DFT results

Within rMS-RPBEl, In2AlGaNSb3 in Pmm2 (remark: doubtful: the cell and its end members may not have kept one structure) is found to have a mixing enthalpy with respect to Pmm2 In2Al2NSb3 and Pmm2 In2Ga2NSb3 of 39.50 meV/atom.